formula; space group; case; method; result
MgMnSi; P4/nmm; neutral Mn vacancy, 24-atom cell; PBEsol+DMFT; "largest lasting moment of a d shell in the paramagnet 2.164 μB; largest instantaneous moment of a d shell 2.723 μB"
Cu4Pt2Co; Immm, no. 71; -; r2SCAN+rVV10; "density of states within about 0.2 eV of the Fermi level 0.405 states/eV per atom; spin polarisation near the Fermi level -14.67 %; largest spin moment on one atom 2.097 μB"